Computed values

Q: What does DFT-r2SCAN give for the hcp Ru (11-22)[1-100] symmetrical tilt grain boundary containing S (substituting for Ru, 4.23 solute atoms per nm²)?
A: The shortest S-Ru distance is 2.37 Å, the Bader charge of the S solute is -0.56 e and the expansion normal to the boundary, relative to the clean one is -0.02 Å.